{"compound": "H-phase Ti₂AlN", "system": "tungsten dopant on a titanium site, substituted fraction x = 1/16", "method": "GGA-PBE", "N(E) within ~0.4 eV of EF [states/eV per atom]": 0.428}
{"compound": "hexagonal Ta₂NbC₃", "space_group": "#187", "method": "GGA-PBEsol", "N(E) within ~0.4 eV of EF [states/eV per atom]": 0.428}
{"compound": "NiGaS₂BrCl", "system": "2D form", "method": "GGA-PBEsol", "N(E) within ~0.4 eV of EF [states/eV per atom]": 0.401, "maximum local spin moment [Bohr magnetons]": 0.043, "mixing energy relative to isostructural NiGaS₂Br₂ and NiGaS₂Cl₂ sheets [meV per atom]": -1.309}
{"compound": "MoReS2Te2", "space_group": "Imm2", "method": "AM05", "N(E) within ~0.4 eV of EF [states/eV per atom]": 0.434}
{"compound": "HfZrTi2Se8", "space_group": "P3m1", "method": "r2SCAN+D3(BJ)", "N(E) within ~0.4 eV of EF [states/eV per atom]": 0.197}
{"compound": "monoclinic TaNb₃V₂C₆", "space_group": "#12", "system": "neutral carbon self-interstitial, calculated in a cell of 36 atoms", "method": "GGA-PBEsol", "N(E) within ~0.4 eV of EF [states/eV per atom]": 0.413}
{"compound": "rock-salt ScN", "method": "DFT-LDA", "N(E) within ~0.4 eV of EF [states/eV per atom]": 0.045}
{"compound": "rhombohedral GdFe₃", "space_group": "#166", "method": "PBEsol+U", "N(E) within ~0.4 eV of EF [states/eV per atom]": 1.185, "spin polarization around the Fermi energy [%]": -18.10, "maximum local spin moment [Bohr magnetons]": 6.801}